First-principles data

crystal; symmetry; system; method; remark; result
Sc4Ga2Ge3O15; Cc; -; PBEsol; -; "arithmetic mean of the Voigt and Reuss shear moduli 61.62 GPa; aggregate Young's modulus Y (VRH) 162.7 GPa; highest phonon frequency at q = 0 for the cell used in the calculation 835.6 cm^-1; Sc2GeO5–Ga2GeO5 mixing energy (C2/c endmembers as reference) 15.20 meV/atom; Poisson's ratio (Voigt–Reuss–Hill average) 0.320; polycrystalline longitudinal elastic wave velocity v_l 7.240 km s⁻¹"
CaMn3V4O12; Im-3; Se_O, on 1 of 24 sublattice sites; r²SCAN; -; "mean density of states in a window of roughly ±0.4 eV centred on E_F 0.285 states/eV per atom; spin polarization near E_F 99.94 %; total spin magnetic moment of the cell 38 μB; maximum site-projected spin moment 4.183 μB"
Cs2PtH4; P42/mnm; (100) surface, 9.1 Å film; HSE06; -; ionization potential 4.9 eV
TiCoAl2; R-3m; -; EAM (force field); doubtful: the cell is unstable against strain in DFT; "C44 28.09 GPa; Poisson's ratio (Voigt–Reuss–Hill average) 0.311; polycrystalline longitudinal elastic wave velocity v_l 5.595 km s⁻¹; transverse elastic wave velocity in the polycrystal 2.931 km s⁻¹; Debye temperature Θ_D from the average sound velocity 390.7 K"